tetragonal AlNi2SbZr2 (I-42d, No. 122), at a temperature of 600 K / r²SCAN / κ_lat: 5.9 W/(m K) / k_L (no isotope scattering): 6.0 W/(m K) / phonon thermal conductivity for a grain size of 100 nm: 4.3 W/(m K) / thermal diffusivity of the lattice: 2.7 mm²/s / constant-volume volumetric heat capacity ρc_v: 2.23 MJ/(m³ K) / anharmonic phonon linewidth as a percentage of phonon frequency (weighted by heat capacity): 1.2
monoclinic Ca2O6RhSn (P21/c, No. 14), at a temperature of 300 K / r²SCAN / lattice thermal conductivity along the a axis: 7.2 W/(m K) / b-axis lattice thermal conductivity: 7.4 W/(m K) / lattice part of the thermal conductivity along c: 6.8 W/(m K)